Relaxed structures from a DFT study of SiH3Cl adsorbed on Co/Si-terminated CoSi(100) precovered with 1.9 (Cp) per nm²

They can include metastable forms and reference structures, such as a clean host or a free molecule. Learned potentials proposed many of the starting structures, and made any amorphous part.

A slab (C15ClCo64H18Si65), relaxed in rev-vdW-DF2 with the first 64 atoms held:
163
Lattice="12.4992 0 0 0 12.4992 0 0 0 25" pbc="T T F"
Co 0 2.219 6
Co 6.25 2.219 6
Co 3.125 5.344 6
Co 9.374 5.344 6
Co 0 8.469 6
Co 6.25 8.469 6
Co 3.125 11.594 6
Co 9.374 11.594 6
Si 0.983 0 6.055
Si 7.232 0 6.055
Si 4.107 3.125 6.055
Si 10.357 3.125 6.055
Si 0.983 6.25 6.055
Si 7.232 6.25 6.055
Si 4.107 9.374 6.055
Si 10.357 9.374 6.055
Si 4.687 0.58 6.874
Si 10.937 0.58 6.874
Co 2.468 1.562 6.929
Co 8.718 1.562 6.929
Si 1.562 3.704 6.874
Si 7.812 3.704 6.874
Co 5.593 4.687 6.929
Co 11.842 4.687 6.929
Si 4.687 6.829 6.874
Si 10.937 6.829 6.874
Co 2.468 7.812 6.929
Co 8.718 7.812 6.929
Si 1.562 9.954 6.874
Si 7.812 9.954 6.874
Co 5.593 10.937 6.929
Co 11.842 10.937 6.929
Co 4.687 2.468 8.21
Co 10.937 2.468 8.21
Co 1.562 5.593 8.21
Co 7.812 5.593 8.21
Co 4.687 8.718 8.21
Co 10.937 8.718 8.21
Co 1.562 11.842 8.21
Co 7.812 11.842 8.21
Si 0.58 1.562 8.264
Si 6.829 1.562 8.264
Si 3.704 4.687 8.264
Si 9.954 4.687 8.264
Si 0.58 7.812 8.264
Si 6.829 7.812 8.264
Si 3.704 10.937 8.264
Si 9.954 10.937 8.264
Co 5.344 0 9.139
Co 11.594 0 9.139
Si 3.125 0.983 9.084
Si 9.374 0.983 9.084
Co 2.219 3.125 9.139
Co 8.469 3.125 9.139
Si 0 4.107 9.084
Si 6.25 4.107 9.084
Co 5.344 6.25 9.139
Co 11.594 6.25 9.139
Si 3.125 7.232 9.084
Si 9.374 7.232 9.084
Co 2.219 9.374 9.139
Co 8.469 9.374 9.139
Si 0 10.357 9.084
Si 6.25 10.357 9.084
Co 0.013 2.213 10.414
Co 6.262 2.214 10.409
Co 9.387 5.345 10.421
Co 3.138 5.353 10.421
Co 0.025 8.472 10.416
Co 6.269 8.48 10.425
Co 3.144 11.602 10.422
Co 9.391 11.596 10.416
Si 4.104 3.133 10.471
Si 10.359 3.127 10.495
Si 0.984 6.239 10.495
Si 7.237 6.253 10.484
Si 4.111 9.39 10.493
Si 10.361 9.375 10.484
Si 0.985 12.485 10.491
Si 7.238 12.481 10.49
Si 4.7 0.562 11.31
Si 10.945 0.571 11.28
Co 2.466 1.551 11.332
Co 8.723 1.57 11.337
Si 1.572 3.672 11.343
Si 7.819 3.696 11.313
Co 11.851 4.646 11.318
Co 5.598 4.673 11.285
Si 4.695 6.815 11.298
Si 10.954 6.817 11.276
Co 2.471 7.802 11.346
Co 8.736 7.8 11.325
Si 1.587 9.926 11.348
Si 7.827 9.923 11.342
Co 11.853 10.896 11.318
Co 5.594 10.924 11.364
Co 4.727 2.504 12.563
Co 10.976 2.483 12.608
Co 1.577 5.558 12.589
Co 7.84 5.581 12.591
Co 4.732 8.716 12.579
Co 11.009 8.735 12.585
Co 1.588 11.816 12.587
Co 7.835 11.801 12.594
Si 6.843 1.524 12.731
Si 0.596 1.552 12.831
Si 0.614 7.793 12.845
Si 6.848 7.807 12.806
Si 9.967 10.881 12.836
Si 3.711 4.649 12.87
Si 9.958 4.63 12.866
Si 3.735 10.899 12.906
Co 11.57 6.209 13.347
Si 3.229 0.883 13.427
Si 9.466 0.871 13.438
Si 6.281 4.083 13.435
Co 5.343 6.196 13.416
Si 9.491 7.141 13.425
Co 11.572 12.465 13.351
Si 3.23 7.13 13.461
Co 5.369 12.48 13.475
Co 2.282 2.965 13.554
Co 8.432 2.973 13.613
Si 0.036 4.071 13.588
Co 2.281 9.234 13.565
Co 8.521 9.231 13.55
Si 0.045 10.323 13.57
Si 6.285 10.29 13.645
H 8.945 3.481 14.972
C 1.347 2.811 15.444
C 1.332 9.108 15.458
C 7.986 9.87 15.453
Cl 5.952 0.763 15.639
H 1.202 1.746 15.627
Si 7.709 2.268 15.593
C 0.217 3.792 15.578
C 8.452 8.537 15.648
C 6.479 9.858 15.588
C 0.184 10.068 15.569
C 2.558 3.519 15.668
H 1.211 8.044 15.661
C 2.524 9.852 15.675
H 8.565 10.77 15.664
H 3.523 3.056 15.877
H 3.498 9.419 15.892
H 11.758 3.458 15.993
C 7.295 7.71 15.99
H 9.47 8.294 15.958
C 6.165 8.474 15.973
H 11.723 9.725 15.968
C 2.213 4.873 16.067
C 0.852 5.018 16.074
C 2.151 11.202 16.053
C 0.786 11.315 16.053
H 7.341 6.641 16.198
H 5.158 8.1 16.159
H 6.022 10.665 16.175
H 2.942 5.646 16.312
H 0.302 5.934 16.298
H 2.862 11.994 16.293
H 0.211 12.218 16.266
H 8.603 1.446 16.473
H 7.011 3.241 16.496

A slab (C15ClCo64H18Si65), relaxed in rev-vdW-DF2 with the first 64 atoms held:
163
Lattice="12.4992 0 0 0 12.4992 0 0 0 25" pbc="T T F"
Co 0 2.219 6
Co 6.25 2.219 6
Co 3.125 5.344 6
Co 9.374 5.344 6
Co 0 8.469 6
Co 6.25 8.469 6
Co 3.125 11.594 6
Co 9.374 11.594 6
Si 0.983 0 6.055
Si 7.232 0 6.055
Si 4.107 3.125 6.055
Si 10.357 3.125 6.055
Si 0.983 6.25 6.055
Si 7.232 6.25 6.055
Si 4.107 9.374 6.055
Si 10.357 9.374 6.055
Si 4.687 0.58 6.874
Si 10.937 0.58 6.874
Co 2.468 1.562 6.929
Co 8.718 1.562 6.929
Si 1.562 3.704 6.874
Si 7.812 3.704 6.874
Co 5.593 4.687 6.929
Co 11.842 4.687 6.929
Si 4.687 6.829 6.874
Si 10.937 6.829 6.874
Co 2.468 7.812 6.929
Co 8.718 7.812 6.929
Si 1.562 9.954 6.874
Si 7.812 9.954 6.874
Co 5.593 10.937 6.929
Co 11.842 10.937 6.929
Co 4.687 2.468 8.21
Co 10.937 2.468 8.21
Co 1.562 5.593 8.21
Co 7.812 5.593 8.21
Co 4.687 8.718 8.21
Co 10.937 8.718 8.21
Co 1.562 11.842 8.21
Co 7.812 11.842 8.21
Si 0.58 1.562 8.264
Si 6.829 1.562 8.264
Si 3.704 4.687 8.264
Si 9.954 4.687 8.264
Si 0.58 7.812 8.264
Si 6.829 7.812 8.264
Si 3.704 10.937 8.264
Si 9.954 10.937 8.264
Co 5.344 0 9.139
Co 11.594 0 9.139
Si 3.125 0.983 9.084
Si 9.374 0.983 9.084
Co 2.219 3.125 9.139
Co 8.469 3.125 9.139
Si 0 4.107 9.084
Si 6.25 4.107 9.084
Co 5.344 6.25 9.139
Co 11.594 6.25 9.139
Si 3.125 7.232 9.084
Si 9.374 7.232 9.084
Co 2.219 9.374 9.139
Co 8.469 9.374 9.139
Si 0 10.357 9.084
Si 6.25 10.357 9.084
Co 0.023 2.225 10.424
Co 6.258 2.227 10.413
Co 3.144 5.348 10.419
Co 9.388 5.341 10.416
Co 0.01 8.461 10.418
Co 6.262 8.465 10.424
Co 3.143 11.604 10.423
Co 9.401 11.601 10.416
Si 0.993 0.006 10.494
Si 4.106 3.122 10.492
Si 10.368 3.128 10.487
Si 0.985 6.256 10.479
Si 7.231 6.252 10.487
Si 4.105 9.369 10.498
Si 10.354 9.359 10.491
Si 7.242 12.498 10.476
Si 4.693 0.555 11.332
Si 10.963 0.565 11.299
Co 8.733 1.567 11.339
Si 1.594 3.69 11.309
Si 7.828 3.689 11.3
Co 5.592 4.688 11.335
Co 11.846 4.688 11.326
Si 4.694 6.805 11.343
Si 10.943 6.797 11.338
Co 2.468 7.782 11.323
Co 8.717 7.766 11.331
Si 1.564 9.949 11.282
Si 7.82 9.94 11.282
Co 5.597 10.925 11.328
Co 11.853 10.906 11.3
Co 2.49 1.544 11.371
Co 4.702 2.46 12.598
Co 10.989 2.474 12.604
Co 1.604 5.611 12.578
Co 7.847 5.559 12.586
Co 4.694 8.691 12.592
Co 10.943 8.683 12.587
Co 1.615 11.855 12.593
Co 7.886 11.858 12.569
Si 6.834 1.529 12.719
Si 0.621 1.538 12.82
Si 9.951 4.643 12.828
Si 3.698 4.67 12.823
Si 0.574 7.763 12.865
Si 6.826 7.752 12.858
Si 3.756 10.927 12.899
Si 9.999 10.896 12.863
Si 0.107 4.031 13.414
Si 6.306 4.008 13.432
Co 8.435 9.341 13.354
Co 2.188 9.353 13.35
Si 0.08 10.287 13.435
Si 6.339 10.275 13.434
Co 11.609 12.435 13.411
Si 9.504 0.884 13.455
Co 2.209 3.066 13.54
Co 5.436 12.421 13.484
Si 3.226 0.864 13.637
Co 8.454 2.961 13.608
Co 5.382 6.092 13.569
Co 11.624 6.081 13.557
Si 3.145 7.21 13.577
Si 9.395 7.186 13.575
H 8.904 3.514 14.972
C 10.672 5.949 15.435
C 2.868 2.455 15.483
C 4.41 5.988 15.455
Cl 6.198 0.516 15.632
C 2.781 0.96 15.575
Si 7.72 2.251 15.583
H 10.486 4.891 15.629
C 3.332 7.026 15.572
C 9.573 6.968 15.562
C 1.571 2.987 15.697
H 3.809 2.976 15.655
H 4.211 4.938 15.656
C 5.655 6.634 15.672
C 11.901 6.624 15.662
H 0.342 6.126 15.893
H 6.58 6.11 15.908
C 1.385 0.699 15.952
C 0.685 1.871 16.016
H 1.378 4.02 15.988
H 8.621 6.667 16.013
H 2.375 6.752 16.029
C 5.383 8.013 16.041
C 4.034 8.233 16.032
C 10.248 8.183 16.047
H 3.57 0.433 16.127
C 11.601 7.991 16.054
H 0.974 12.201 16.103
H 12.118 1.967 16.225
H 9.735 9.125 16.248
H 3.542 9.189 16.22
H 12.351 8.743 16.295
H 6.148 8.756 16.269
H 6.844 3.192 16.365
H 8.638 1.614 16.58

A slab (C15ClCo64H18Si65), relaxed in rev-vdW-DF2 with the first 64 atoms held:
163
Lattice="12.4992 0 0 0 12.4992 0 0 0 25" pbc="T T F"
Co 0 2.219 6
Co 6.25 2.219 6
Co 3.125 5.344 6
Co 9.374 5.344 6
Co 0 8.469 6
Co 6.25 8.469 6
Co 3.125 11.594 6
Co 9.374 11.594 6
Si 0.983 0 6.055
Si 7.232 0 6.055
Si 4.107 3.125 6.055
Si 10.357 3.125 6.055
Si 0.983 6.25 6.055
Si 7.232 6.25 6.055
Si 4.107 9.374 6.055
Si 10.357 9.374 6.055
Si 4.687 0.58 6.874
Si 10.937 0.58 6.874
Co 2.468 1.562 6.929
Co 8.718 1.562 6.929
Si 1.562 3.704 6.874
Si 7.812 3.704 6.874
Co 5.593 4.687 6.929
Co 11.842 4.687 6.929
Si 4.687 6.829 6.874
Si 10.937 6.829 6.874
Co 2.468 7.812 6.929
Co 8.718 7.812 6.929
Si 1.562 9.954 6.874
Si 7.812 9.954 6.874
Co 5.593 10.937 6.929
Co 11.842 10.937 6.929
Co 4.687 2.468 8.21
Co 10.937 2.468 8.21
Co 1.562 5.593 8.21
Co 7.812 5.593 8.21
Co 4.687 8.718 8.21
Co 10.937 8.718 8.21
Co 1.562 11.842 8.21
Co 7.812 11.842 8.21
Si 0.58 1.562 8.264
Si 6.829 1.562 8.264
Si 3.704 4.687 8.264
Si 9.954 4.687 8.264
Si 0.58 7.812 8.264
Si 6.829 7.812 8.264
Si 3.704 10.937 8.264
Si 9.954 10.937 8.264
Co 5.344 0 9.139
Co 11.594 0 9.139
Si 3.125 0.983 9.084
Si 9.374 0.983 9.084
Co 2.219 3.125 9.139
Co 8.469 3.125 9.139
Si 0 4.107 9.084
Si 6.25 4.107 9.084
Co 5.344 6.25 9.139
Co 11.594 6.25 9.139
Si 3.125 7.232 9.084
Si 9.374 7.232 9.084
Co 2.219 9.374 9.139
Co 8.469 9.374 9.139
Si 0 10.357 9.084
Si 6.25 10.357 9.084
Co 0.013 2.212 10.418
Co 6.262 2.214 10.408
Co 9.388 5.344 10.422
Co 3.135 5.353 10.42
Co 0.023 8.471 10.418
Co 6.27 8.48 10.424
Co 3.142 11.602 10.422
Co 9.391 11.595 10.419
Si 4.104 3.13 10.469
Si 10.36 3.127 10.493
Si 0.984 6.243 10.494
Si 7.237 6.251 10.483
Si 4.11 9.388 10.491
Si 10.361 9.376 10.484
Si 0.985 12.489 10.491
Si 7.238 12.478 10.49
Si 4.698 0.564 11.311
Si 10.948 0.563 11.286
Co 2.469 1.557 11.324
Co 8.714 1.565 11.336
Si 1.565 3.679 11.335
Si 7.821 3.695 11.314
Co 11.854 4.645 11.323
Co 5.6 4.671 11.284
Si 4.696 6.816 11.295
Si 10.956 6.812 11.281
Co 2.471 7.807 11.335
Co 8.729 7.797 11.324
Si 1.579 9.931 11.342
Si 7.828 9.921 11.345
Co 11.856 10.895 11.325
Co 5.594 10.925 11.363
Co 4.728 2.506 12.565
Co 10.963 2.472 12.595
Co 1.581 5.573 12.594
Co 7.838 5.579 12.593
Co 4.732 8.718 12.578
Co 10.998 8.725 12.578
Co 1.593 11.828 12.591
Co 7.834 11.799 12.598
Si 6.838 1.523 12.732
Si 0.591 1.56 12.835
Si 3.715 4.648 12.828
Si 6.841 7.804 12.804
Si 9.966 10.873 12.843
Si 9.959 4.625 12.867
Si 0.607 7.805 12.85
Si 3.739 10.898 12.876
Si 3.212 0.904 13.422
Si 9.463 0.865 13.434
Si 6.279 4.081 13.438
Co 5.331 6.197 13.421
Co 11.576 6.201 13.359
Si 3.219 7.142 13.447
Si 9.488 7.135 13.421
Co 11.576 12.456 13.367
Co 2.26 3.001 13.547
Co 5.353 12.49 13.487
Co 8.436 2.969 13.613
Si 0.046 4.06 13.608
Co 8.513 9.223 13.555
Co 2.264 9.257 13.565
Si 0.058 10.318 13.599
Si 6.28 10.295 13.645
H 8.95 3.485 14.967
C 1.763 3.746 15.438
C 1.755 10.021 15.441
C 7.974 9.84 15.461
Si 7.72 2.269 15.597
C 0.259 3.807 15.58
H 2.393 4.623 15.588
C 8.396 8.492 15.643
C 6.467 9.868 15.588
C 0.251 10.1 15.58
H 2.394 10.89 15.601
Cl 5.966 0.77 15.65
C 2.17 2.409 15.69
C 2.137 8.677 15.695
H 8.579 10.72 15.687
H 3.183 2.128 15.98
C 12.38 2.461 16.036
C 7.216 7.694 15.973
H 9.399 8.211 15.962
H 3.139 8.383 16
C 6.112 8.494 15.965
C 0.978 1.65 16.067
H 12.32 4.667 16.105
C 0.94 7.936 16.083
C 12.359 8.766 16.053
H 12.318 10.973 16.087
H 11.352 2.154 16.228
H 7.233 6.622 16.173
H 5.095 8.156 16.153
H 6.025 10.687 16.17
H 0.98 0.588 16.312
H 0.928 6.876 16.337
H 11.333 8.477 16.267
H 8.619 1.448 16.474
H 7.032 3.244 16.505

A slab (C15ClCo64H18Si65), relaxed in rev-vdW-DF2 with the first 64 atoms held:
163
Lattice="12.4992 0 0 0 12.4992 0 0 0 25" pbc="T T F"
Co 0 2.219 6
Co 6.25 2.219 6
Co 3.125 5.344 6
Co 9.374 5.344 6
Co 0 8.469 6
Co 6.25 8.469 6
Co 3.125 11.594 6
Co 9.374 11.594 6
Si 0.983 0 6.055
Si 7.232 0 6.055
Si 4.107 3.125 6.055
Si 10.357 3.125 6.055
Si 0.983 6.25 6.055
Si 7.232 6.25 6.055
Si 4.107 9.374 6.055
Si 10.357 9.374 6.055
Si 4.687 0.58 6.874
Si 10.937 0.58 6.874
Co 2.468 1.562 6.929
Co 8.718 1.562 6.929
Si 1.562 3.704 6.874
Si 7.812 3.704 6.874
Co 5.593 4.687 6.929
Co 11.842 4.687 6.929
Si 4.687 6.829 6.874
Si 10.937 6.829 6.874
Co 2.468 7.812 6.929
Co 8.718 7.812 6.929
Si 1.562 9.954 6.874
Si 7.812 9.954 6.874
Co 5.593 10.937 6.929
Co 11.842 10.937 6.929
Co 4.687 2.468 8.21
Co 10.937 2.468 8.21
Co 1.562 5.593 8.21
Co 7.812 5.593 8.21
Co 4.687 8.718 8.21
Co 10.937 8.718 8.21
Co 1.562 11.842 8.21
Co 7.812 11.842 8.21
Si 0.58 1.562 8.264
Si 6.829 1.562 8.264
Si 3.704 4.687 8.264
Si 9.954 4.687 8.264
Si 0.58 7.812 8.264
Si 6.829 7.812 8.264
Si 3.704 10.937 8.264
Si 9.954 10.937 8.264
Co 5.344 0 9.139
Co 11.594 0 9.139
Si 3.125 0.983 9.084
Si 9.374 0.983 9.084
Co 2.219 3.125 9.139
Co 8.469 3.125 9.139
Si 0 4.107 9.084
Si 6.25 4.107 9.084
Co 5.344 6.25 9.139
Co 11.594 6.25 9.139
Si 3.125 7.232 9.084
Si 9.374 7.232 9.084
Co 2.219 9.374 9.139
Co 8.469 9.374 9.139
Si 0 10.357 9.084
Si 6.25 10.357 9.084
Co 0.021 2.222 10.423
Co 6.266 2.22 10.416
Co 3.151 5.346 10.415
Co 9.387 5.352 10.419
Co 0.011 8.465 10.411
Co 6.267 8.463 10.416
Co 3.14 11.6 10.423
Co 9.389 11.605 10.422
Si 0.993 0.01 10.49
Si 4.108 3.114 10.506
Si 10.357 3.134 10.49
Si 0.997 6.247 10.467
Si 7.232 6.234 10.495
Si 4.112 9.377 10.493
Si 10.353 9.381 10.473
Si 7.229 12.493 10.495
Si 4.689 0.569 11.29
Si 10.95 0.567 11.298
Co 8.723 1.549 11.346
Si 1.588 3.688 11.312
Si 7.827 3.671 11.347
Co 5.605 4.641 11.329
Co 11.837 4.692 11.312
Si 4.703 6.819 11.284
Si 10.946 6.813 11.311
Co 2.478 7.824 11.336
Co 8.722 7.796 11.341
Si 1.572 9.942 11.309
Si 7.826 9.918 11.342
Co 5.603 10.893 11.317
Co 11.844 10.919 11.285
Co 2.486 1.545 11.379
Co 4.724 2.469 12.618
Co 10.992 2.478 12.591
Co 1.613 5.607 12.561
Co 7.837 5.56 12.588
Co 4.735 8.736 12.605
Co 10.976 8.737 12.57
Co 1.585 11.808 12.58
Co 7.833 11.806 12.578
Si 0.589 7.777 12.731
Si 0.612 1.527 12.817
Si 3.716 4.64 12.841
Si 6.851 7.796 12.832
Si 6.85 1.558 12.851
Si 9.982 4.65 12.892
Si 3.701 10.9 12.864
Si 9.962 10.892 12.867
Co 5.349 12.449 13.329
Si 0.071 4.071 13.413
Co 5.329 6.212 13.358
Si 3.235 7.139 13.441
Si 9.483 7.122 13.447
Si 0.029 10.321 13.431
Co 11.592 12.439 13.414
Si 9.486 0.873 13.455
Co 8.543 2.976 13.55
Co 2.167 3.076 13.544
Co 11.637 6.191 13.506
Si 3.226 0.87 13.624
Si 6.3 4.063 13.601
Co 2.182 9.219 13.622
Co 8.535 9.211 13.558
Si 6.295 10.318 13.576
H 2.666 9.748 14.986
C 7.588 9.077 15.446
C 2.816 2.52 15.493
C 7.657 2.855 15.459
C 2.843 1.02 15.583
H 3.698 3.137 15.644
C 8.872 3.569 15.647
C 6.534 3.842 15.601
H 7.437 8.014 15.632
Si 1.467 8.499 15.599
C 6.463 10.064 15.571
H 7.515 1.795 15.669
C 1.489 2.951 15.722
Cl 12.317 6.865 15.653
C 8.803 9.78 15.67
H 9.841 3.11 15.843
H 9.764 9.313 15.883
C 1.477 0.655 15.984
C 0.689 1.771 16.035
H 1.216 3.97 15.996
C 8.539 4.928 16.041
H 5.501 9.738 15.984
H 3.677 0.544 16.117
H 5.604 3.515 16.077
C 7.18 5.074 16.071
C 8.464 11.138 16.059
C 7.104 11.291 16.06
H 1.143 12.129 16.139
H 12.119 1.787 16.249
H 9.276 5.699 16.273
H 6.632 5.989 16.303
H 9.196 11.908 16.303
H 6.56 12.212 16.278
H 2.385 7.763 16.527
H 0.68 9.449 16.455

A slab (C15ClCo64H18Si65), relaxed in rev-vdW-DF2 with the first 64 atoms held:
163
Lattice="12.4992 0 0 0 12.4992 0 0 0 25" pbc="T T F"
Co 0 2.219 6
Co 6.25 2.219 6
Co 3.125 5.344 6
Co 9.374 5.344 6
Co 0 8.469 6
Co 6.25 8.469 6
Co 3.125 11.594 6
Co 9.374 11.594 6
Si 0.983 0 6.055
Si 7.232 0 6.055
Si 4.107 3.125 6.055
Si 10.357 3.125 6.055
Si 0.983 6.25 6.055
Si 7.232 6.25 6.055
Si 4.107 9.374 6.055
Si 10.357 9.374 6.055
Si 4.687 0.58 6.874
Si 10.937 0.58 6.874
Co 2.468 1.562 6.929
Co 8.718 1.562 6.929
Si 1.562 3.704 6.874
Si 7.812 3.704 6.874
Co 5.593 4.687 6.929
Co 11.842 4.687 6.929
Si 4.687 6.829 6.874
Si 10.937 6.829 6.874
Co 2.468 7.812 6.929
Co 8.718 7.812 6.929
Si 1.562 9.954 6.874
Si 7.812 9.954 6.874
Co 5.593 10.937 6.929
Co 11.842 10.937 6.929
Co 4.687 2.468 8.21
Co 10.937 2.468 8.21
Co 1.562 5.593 8.21
Co 7.812 5.593 8.21
Co 4.687 8.718 8.21
Co 10.937 8.718 8.21
Co 1.562 11.842 8.21
Co 7.812 11.842 8.21
Si 0.58 1.562 8.264
Si 6.829 1.562 8.264
Si 3.704 4.687 8.264
Si 9.954 4.687 8.264
Si 0.58 7.812 8.264
Si 6.829 7.812 8.264
Si 3.704 10.937 8.264
Si 9.954 10.937 8.264
Co 5.344 0 9.139
Co 11.594 0 9.139
Si 3.125 0.983 9.084
Si 9.374 0.983 9.084
Co 2.219 3.125 9.139
Co 8.469 3.125 9.139
Si 0 4.107 9.084
Si 6.25 4.107 9.084
Co 5.344 6.25 9.139
Co 11.594 6.25 9.139
Si 3.125 7.232 9.084
Si 9.374 7.232 9.084
Co 2.219 9.374 9.139
Co 8.469 9.374 9.139
Si 0 10.357 9.084
Si 6.25 10.357 9.084
Co 0.011 2.222 10.421
Co 6.261 2.214 10.418
Co 3.138 5.34 10.421
Co 9.386 5.347 10.418
Co 0.016 8.477 10.421
Co 6.263 8.479 10.425
Co 3.145 11.596 10.419
Co 9.4 11.599 10.42
Si 0.985 0.001 10.491
Si 7.237 0.009 10.488
Si 4.106 3.112 10.492
Si 10.355 3.115 10.492
Si 0.981 6.254 10.486
Si 7.232 6.251 10.495
Si 4.112 9.377 10.493
Si 10.363 9.368 10.493
Si 4.702 0.554 11.344
Co 2.474 1.522 11.321
Co 8.724 1.535 11.32
Si 1.569 3.696 11.282
Si 7.807 3.705 11.282
Co 5.605 4.664 11.302
Co 11.843 4.675 11.333
Si 4.694 6.82 11.304
Si 10.953 6.8 11.345
Co 2.485 7.778 11.3
Co 8.729 7.776 11.319
Si 1.579 9.935 11.296
Si 7.831 9.954 11.279
Co 5.611 10.937 11.338
Co 11.861 10.928 11.345
Si 10.955 0.552 11.35
Co 4.702 2.448 12.587
Co 10.948 2.444 12.59
Co 1.612 5.617 12.591
Co 7.865 5.629 12.613
Co 4.734 8.734 12.604
Co 10.96 8.692 12.585
Co 1.627 11.846 12.597
Co 7.884 11.878 12.593
Si 9.976 4.679 12.822
Si 3.734 10.924 12.83
Si 9.996 10.936 12.832
Si 0.586 1.513 12.857
Si 6.834 1.53 12.855
Si 3.74 4.665 12.856
Si 0.594 7.765 12.869
Si 6.865 7.798 12.854
Co 2.203 3.093 13.346
Co 8.479 9.352 13.345
Co 8.435 3.114 13.35
Si 0.103 4 13.436
Si 6.33 4.056 13.444
Co 5.339 6.195 13.408
Co 2.227 9.302 13.388
Si 6.39 10.282 13.441
Co 11.653 6.094 13.549
Si 3.22 7.188 13.46
Si 0.121 10.244 13.458
Si 3.166 0.959 13.583
Si 9.409 0.978 13.587
Si 9.431 7.206 13.589
Co 5.402 12.347 13.558
Co 11.663 12.34 13.564
C 10.715 5.941 15.443
C 4.434 12.198 15.444
C 10.691 12.18 15.438
C 3.352 0.732 15.577
C 9.594 0.697 15.574
H 10.549 4.879 15.618
C 9.607 6.945 15.583
H 4.24 11.14 15.624
H 10.514 11.12 15.617
C 5.675 0.355 15.66
C 11.922 0.351 15.67
C 11.942 6.624 15.664
H 0.399 6.142 15.867
H 0.361 12.345 15.895
H 6.612 12.343 15.871
H 2.394 0.445 16.023
H 8.635 0.391 16.006
H 8.64 6.633 15.996
C 5.397 1.726 16.052
C 11.621 1.714 16.079
C 4.046 1.937 16.054
C 10.267 1.901 16.081
C 11.629 7.984 16.066
C 10.272 8.158 16.076
H 3.549 2.888 16.25
H 6.159 2.471 16.276
H 12.372 2.465 16.327
H 9.745 2.833 16.305
H 12.374 8.743 16.303
H 9.748 9.09 16.29
Cl 5.538 8.61 16.611
H 7.798 10.413 16.743
Si 6.892 9.729 17.709
H 6.141 10.727 18.514
H 7.667 8.807 18.581
